We ran r2SCAN on a freestanding NW (wire axis ∥ [10$\bar{1}$0], D = 1.05 nm) of Re (P6$_{3}$/mmc, hexagonal) (28 atoms per period) (remark: not checked against measurements; magnetic here, unlike the bulk, perhaps spuriously) and found that its excess energy over the bulk crystal (0 K) is 1.238 eV/atom and its excess energy per nominal surface area (0 K) is 3.53 J/m². We ran r2SCAN on an O atom (bonded to 1 Ga and 3 Zn; 3.43 Å from the defect) at interstitial H (charge +1; as a hydroxyl; nearest metals Zn at 2.3 Å, Zn at 2.5 Å, Ga at 2.6 Å, Zn at 2.8 Å and Zn at 2.9 Å) in amorphous Ga-Zn mixed oxide with a molar Ga-to-Zn ratio of 1:2 (remark: not checked against measurements; a learned potential made the glass; without the cell's charged background, about 0.2 eV higher per unit of positive charge; with the core hole its sign may differ) and found that its initial-state O 1s binding-energy shift (relative to its element's mean in the defect-free film) is 0.34 eV and its initial-state O 1s binding-energy shift (relative to the same atom without the defect) is 0.09 eV.